Calculated properties

an α-In2Se3-type monolayer of GaInS3 (S-Ga-S-In-S from the bottom), the polar form is the one with its fourfold metal below, uniform polarization reversal at fixed lattice, starting with the fourfold metal below and sixfold above, s is the path length over all atoms; r²SCAN+rVV10 (remark: not checked against measurements); out-of-plane offset of the central anion from the metals' mean height, positive upward, at s = 4.26 Å -0.44 Å